Crystal  Symmetry  System  Method  Remark  Relative energy ΔE with respect to the preferred terrace adatom site [eV]
Ru  P63/mmc  solute Au on the (0001) surface, unreconstructed, with the B step (close-packed, with a triangular microfacet), on the vicinal (01-19) surface with terraces 10.5 Å wide on average, between A and B steps in turn, one Au per 8.1 Å of step, with Au as an adatom on the terrace, in an hcp hollow  DFT (PBEsol)  not checked against measurements; on a coarse k-mesh  0.01